Computed values

Q: What does RPBE give for interstitial C at the coincidence interface of tetragonal MoSi2(110) with Ti(0001) (one solute atom per 0.71 nm², matched at 4:9 surface cells, rotated by 0.1°, Ti strained by 2.8% and 2.5%) (remark: not checked against measurements; an idealized interface, with no sites tried inside the Ti)?
A: The E_seg at the most stable site, relative to a bulk MoSi2 interstitial site (negative = bound) is -4.81 eV.

Task: estimate the r2SCAN result for C (interstitial) at the MoSi2(110)∥SiC(111) coincidence interface (tetragonal MoSi2, Si-terminated 3C-SiC) (most stable interstitial site, one solute atom per 0.71 nm², matched at 4:9 surface cells, rotated by 0.1°, SiC strained by -2% and -2.3%) (remark: not checked against measurements; an idealized interface, with no sites tried inside the SiC).
Answer: E_seg relative to a bulk MoSi2 interstitial site (negative = bound) -4.80 eV

Task: estimate the RPBE result for interstitial H at the (114)[1-10] symmetric tilt grain boundary in C11b MoSi2 (one solute atom per 0.81 nm²) (remark: not checked against measurements).
Answer: E_seg at the most stable site, relative to a bulk MoSi2 interstitial site (negative = bound) -0.85 eV

Q: What does r2SCAN give for interstitial H at the coincidence interface of tetragonal MoSi2(110) with Ru(0001) (most stable interstitial site, one solute atom per 1.24 nm², matched at 7:19 surface cells, rotated by 4.2°, Ru strained by 1.6% and 1.3%) (remark: not checked against measurements; an idealized interface, with no sites tried inside the Ru)?
A: The E_seg relative to a bulk MoSi2 interstitial site (negative = bound) is -1.05 eV.

Q: What does r2SCAN give for C incorporated interstitially at the interface of a commensurate heterostructure of tetragonal MoSi2(110) and N-terminated WC-type TaN(0001) (most stable interstitial site, one solute atom per 0.71 nm², matched at 4:9 surface cells, rotated by 0.1°, TaN strained by 2.8% and 2.5%) (remark: not checked against measurements; an idealized interface, with no sites tried inside the TaN)?
A: The E_seg relative to a bulk MoSi2 interstitial site (negative = bound) is -3.78 eV.

Q: What does RPBE give for interstitial B at the metastable form of the coincidence interface of tetragonal MoSi2(110) with O-terminated α-quartz SiO2(0001) (one solute atom per 1.59 nm², matched at 9:7 surface cells, rotated by 19°, SiO2 strained by 4.4% and 4%) (remark: not checked against measurements; an idealized interface, with no sites tried inside the SiO2; the partner has distorted; the clean interface may be only metastable)?
A: The E_seg at the most stable site, relative to a bulk MoSi2 interstitial site (negative = bound) is -2.15 eV.